[DFT-r2SCAN] YAgPb2S4 [P2/m]: mean distance d_avg of the 6 nearest atoms from the Pb site = 2.973 Å
[DFT-HSE06] Pb6Se3TeS2 [C2/m]: mean distance d_avg of the 6 nearest atoms from the Pb site = 3.085 Å
[DFT-HSE06] Pb₆S₅Te [C2/m]: mean distance d_avg of the 6 nearest atoms from the Pb site = 3.037 Å
[DFT-r2SCAN] SnPbSi₂O₈ [P2/m]: mean distance d_avg of the 6 nearest atoms from the Pb site = 2.131 Å
[DFT-r2SCAN] Y₅Pb₂O₁₂ [C2/m]: mean distance d_avg of the 6 nearest atoms from the Pb site = 2.139 Å
[DFT-r2SCAN] HfPbGe₂O₈ [C2/m]: mean distance d_avg of the 6 nearest atoms from the Pb site = 2.149 Å
[DFT-HSE06] Pb₅Te₃SSe [Cm]: mean distance d_avg of the 6 nearest atoms from the Pb site = 3.184 Å